Computed values

At the r²SCAN level, tetragonal MgLaSi (P4/nmm) shows an interband ε2 (0.5 eV) of 15, an interband ε2 (0.75 eV) of 14, an interband ε2 (1 eV) of 14, an interband ε2 (1.25 eV) of 15, an interband ε2 (1.5 eV) of 15 and an interband ε2 (2 eV) of 26.

According to r²SCAN, tetragonal Al8IrSc2 (P4/mmm) has an interband ε2 (3 eV) of 16 and an interband ε2 (5 eV) of 12.

According to r²SCAN, YPd9Ga2 (P4/mmm) has an interband ε2 (0.5 eV) of 50, an interband ε2 (0.75 eV) of 46, an interband ε2 (1 eV) of 34, an interband ε2 (1.25 eV) of 34, an interband ε2 (1.5 eV) of 30 and an interband ε2 (2 eV) of 23.

According to r²SCAN, LaNi3B (Imma) has an interband ε2 (0.5 eV) of 60, an interband ε2 (0.75 eV) of 54, an interband ε2 (1 eV) of 45, an interband ε2 (1.25 eV) of 33, an interband ε2 (1.5 eV) of 31 and an interband ε2 (2 eV) of 23.

According to r²SCAN, Ag5Zn2Ga4 (C2/m) has an interband ε2 (3 eV) of 9.9 and an interband ε2 (5 eV) of 3.5.

At the r²SCAN level, orthorhombic CoYGe3 (Cmmm) shows an interband ε2 (0.5 eV) of 46, an interband ε2 (0.75 eV) of 26, an interband ε2 (1 eV) of 17, an interband ε2 (1.25 eV) of 15, an interband ε2 (1.5 eV) of 14 and an interband ε2 (2 eV) of 17.

At the r²SCAN level, tetragonal PdRuTi2 (P4/mmm) shows an interband ε2 (3 eV) of 20 and an interband ε2 (5 eV) of 12.

According to r2SCAN+rVV10, monoclinic La2CaSrSe4 (P2/m) has an interband ε2 (0.5 eV) of 1.8, an interband ε2 (0.75 eV) of 7.9, an interband ε2 (1 eV) of 3.1, an interband ε2 (1.25 eV) of 1.4, an interband ε2 (1.5 eV) of 1.2 and an interband ε2 (2 eV) of 2.0.

According to r²SCAN, tetragonal PdRhY2 (P4/mmm) has an interband ε2 (3 eV) of 7.8 and an interband ε2 (5 eV) of 9.0.

According to r²SCAN, trigonal SnPd6La2 (P-3m1) has an interband ε2 (3 eV) of 13 and an interband ε2 (5 eV) of 7.9.

At the r2SCAN+rVV10 level, tetragonal BiFeYLa2 (P4/mmm) shows an interband ε2 (3 eV) of 20 and an interband ε2 (5 eV) of 9.0.

At the r²SCAN level, monoclinic Ti8C4O3 (C2/m) shows an interband ε2 (3 eV) of 8.8 and an interband ε2 (5 eV) of 8.2.

At the r²SCAN level, orthorhombic Au3Ag2Pd3 (Immm) shows an interband ε2 (0.5 eV) of 45, an interband ε2 (0.75 eV) of 46, an interband ε2 (1 eV) of 37, an interband ε2 (1.25 eV) of 24, an interband ε2 (1.5 eV) of 20 and an interband ε2 (2 eV) of 15.

According to r²SCAN, monoclinic AlGaCa (C2/m) has an interband ε2 (0.5 eV) of 40, an interband ε2 (0.75 eV) of 23, an interband ε2 (1 eV) of 25, an interband ε2 (1.25 eV) of 24, an interband ε2 (1.5 eV) of 26 and an interband ε2 (2 eV) of 29.

At the r²SCAN level, Ca3AgIn (Cmcm) shows an interband ε2 (0.5 eV) of 77, an interband ε2 (0.75 eV) of 37, an interband ε2 (1 eV) of 24, an interband ε2 (1.25 eV) of 19, an interband ε2 (1.5 eV) of 12 and an interband ε2 (2 eV) of 4.9.

At the r2SCAN+rVV10 level, Ba2Se (P-3m1) shows an interband ε2 (0.5 eV) of 25, an interband ε2 (0.75 eV) of 7.9, an interband ε2 (1 eV) of 5.4, an interband ε2 (1.25 eV) of 5.9, an interband ε2 (1.5 eV) of 3.7 and an interband ε2 (2 eV) of 1.8.

At the r²SCAN level, hexagonal PtMg3Y3Ge2 (P-62m) shows an interband ε2 (3 eV) of 14 and an interband ε2 (5 eV) of 7.3.

At the r²SCAN level, tetragonal Ni4CaP3 (P4/mmm) shows an interband ε2 (0.5 eV) of 43, an interband ε2 (0.75 eV) of 34, an interband ε2 (1 eV) of 21, an interband ε2 (1.25 eV) of 16, an interband ε2 (1.5 eV) of 14 and an interband ε2 (2 eV) of 9.3.

At the r²SCAN level, tetragonal Tl2EuSr (P4/mmm) shows an interband ε2 (0.5 eV) of 66, an interband ε2 (0.75 eV) of 39, an interband ε2 (1 eV) of 25, an interband ε2 (1.25 eV) of 20, an interband ε2 (1.5 eV) of 18 and an interband ε2 (2 eV) of 13.

At the r²SCAN level, hexagonal SnAlZr6 (P-6m2) shows an interband ε2 (0.5 eV) of 80, an interband ε2 (0.75 eV) of 58, an interband ε2 (1 eV) of 52, an interband ε2 (1.25 eV) of 39, an interband ε2 (1.5 eV) of 27 and an interband ε2 (2 eV) of 22.

According to r²SCAN, tetragonal Pt2YSi2 (I4/mmm) has an interband ε2 (3 eV) of 10 and an interband ε2 (5 eV) of 8.1.

At the r²SCAN level, Na2CdPb (F-43m) shows an interband ε2 (3 eV) of 13 and an interband ε2 (5 eV) of 3.1.

According to r²SCAN, orthorhombic PdIr5 (Cmmm) has an interband ε2 (3 eV) of 17 and an interband ε2 (5 eV) of 5.2.

According to r²SCAN, orthorhombic GaIrSc (Pnma) has an interband ε2 (3 eV) of 19 and an interband ε2 (5 eV) of 9.2.